{"formula": "hydroxylated monoclinic HfO2(-111), with 2.3 terminal OH and 2.3 bridging OH per nm²", "case": "band of the O-H stretch of hydrogen-bonded OH bonded to two Hf (2 modes per cell) at the reacting site before the step O-H* + SiH3(NSi2H6) → O-SiH3* + disilazane, 1.3 nm² cell", "xc": "r²SCAN+rVV10", "mean length of the bonds involved in the stretch [angstrom]": 0.997, "Cartesian interatomic force constant along the bond [eV/Å²]": 34.0, "hydrogen-bonding distance r(H···O) [angstrom]": 1.73}
{"formula": "hexagonal GaN", "case": "arsenic-beryllium pair (AsN–BeGa), charge +1, atom: Be with 3 N at 1.68 to 1.74 Å and 1 As at 2.21 Å, part of the defect", "xc": "PBEsol ΔSCF on r²SCAN geometries", "remark": "such values missed their lab check, which had only other elements", "Be 1s binding energy minus that of beryllium substituting for gallium in charge state -1 [eV]": 0.78}
{"formula": "cubic InP", "sg": "F-43m, cubic", "case": "substitutional niobium impurity at the indium site (NbIn), spin-polarized, total moment 1 μB at charge state +1 and 2 μB at charge state 0", "xc": "HISS", "generalised configuration coordinate offset ΔQ between the +1 and 0 charge states [amu^½ Å]": 1.46, "maximum atomic displacement between charge states +1 and 0 [angstrom]": 0.06}
{"formula": "Ti-alloyed polar Pca2₁ HfO2 with Ti on 12.5% of cation sites", "case": "ε = 0% (biaxial), (001) film, Hf28Ti4O64 SQS supercell, uniform P reversal, oxygen moving across the cation planes via a Pbcm structure", "xc": "PBEsol", "remark": "the same calculation in r2SCAN+rVV10 missed its lab check; real films switch at far lower fields", "intrinsic switching field from the maximum slope of the energy path, forward [MV/cm]": 16.0, "Ec,int from the path's maximum slope, backward direction [MV/cm]": 15.9}